Calculated properties

Compound & Space group & Case & Functional & Remark & Result \\
\hline
Li$_2$PbCd$_{13}$Se$_{16}$ & I$\bar{4}$2m, no. 121 & - & r2SCAN+rVV10 & - & density 5.46 g/cm³; energy above competing phases 43 meV/atom; cohesive energy 2.81 eV/atom \\
Co2GaGe2 & P-3m1 & (0001) surface, no spin & DFT-PBEsol & - & surface energy 1.28 J/m² \\
tricalcium uranate (Ca$_3$UO$_6$) & P2$_1$/c, no. 14 & - & DFT (r2SCAN) & - & net moment 0.00 μB per atom \\
SrHfO3 & Pnma & - & DFT (r2SCAN) & - & bulk modulus 167 GPa \\
Li$_{15}$CuAl$_{16}$O$_{32}$ & P2, no. 3 & - & hybrid DFT (HSE06) & - & net moment 0.00 μB per atom \\
NaPd3AsP5 & P21/c & - & DFT-PBEsol & - & bulk modulus 100 GPa \\
Rb2In3Re5O20 & C2/c & - & DFT (r2SCAN) & - & shear modulus 7 GPa; Young's modulus 18 GPa \\
Ti$_2$GaGe$_3$ & Pmma, no. 51 & (001) facet & DFT (r2SCAN) & - & work function 4.20 eV \\
TmTaC2 & Pnma & - & DFT (r2SCAN) & - & bulk modulus 196 GPa \\
Ca$_4$LaAsTe$_4$ & I4/m, no. 87 & (310) facet & r2SCAN+rVV10 & - & surface energy 0.51 J/m² \\
La$_2$CuInSe$_5$ & Cmc2$_1$, no. 36 & - & r2SCAN+rVV10 & - & energy of formation -1.51 eV per atom \\
YZrN$_2$ & P4/nmm, no. 129 & - & DFT (r2SCAN) & - & net moment 0.00 μB per atom \\
Cu$_2$Ta$_4$O$_{11}$ & C2/c, no. 15 & - & hybrid DFT (HSE06) & - & theoretical band gap 2.71 eV \\
Mn3Rh4PdAgIn3 & P4/nmm & - & DFT (r2SCAN) & - & shear modulus 58 GPa; Young's modulus 154 GPa \\
ZnNiP$_2$S$_6$ & C2, no. 5 & - & hybrid DFT (HSE06) & - & theoretical band gap 2.76 eV \\
CuVO2 & C2/m & (001) surface, on: cation & r2SCAN+U & with the H2O split & adsorption energy of H2O on a metal or metalloid ion -1.34 eV; adsorption energy of CO on a metal or metalloid ion less that of H2O -0.36 eV \\
Sm$_5$ZrN$_6$ & P6$_3$/mmc, no. 194 & - & DFT (r2SCAN) & - & energy of formation -1.72 eV per atom \\
CdGaON & P$\bar{3}$m1, no. 164 & - & DFT (r2SCAN) & - & theoretical band gap 0.41 eV \\
TiTaFeCoAs2 & Pmn21 & - & DFT-PBEsol & - & density 9.38 g/cm³; energy above competing phases -12 meV/atom \\
Cu2MgSiTe3S & Cm & - & r2SCAN+rVV10 & - & energy of formation -0.42 eV per atom \\
Ta2O5 & Pmmn & (110) surface & DFT (r2SCAN) & - & surface energy 0.77 J/m² \\
NiRhSb$_2$ & Pnnm, no. 58 & - & DFT (r2SCAN) & - & net moment 0.00 μB per atom \\
La$_7$Ni$_{17}$ & I$\bar{4}$2m, no. 121 & - & DFT (r2SCAN) & - & density 8.70 g/cm³; cohesive energy 4.67 eV/atom; states at Fermi level 0.703 per eV per atom \\
mercury titanate (HgTiO$_3$) & P$\bar{1}$, no. 2 & - & DFT (r2SCAN) & - & net moment 0.00 μB per atom \\